Calculated properties

DFT (PBEsol) predicts that PtIr3Ca2Si4 (C222) has an average DOS within approximately ±0.4 eV of the Fermi level of 0.461 states/eV per atom.
hybrid DFT (HSE06) gives GaAl3In6P4As6 (Pm) a mean Ga–neighbor distance (4 nearest neighbors) of 2.494 angstrom and a mean Al–neighbor distance (4 nearest neighbors) of 2.475 angstrom.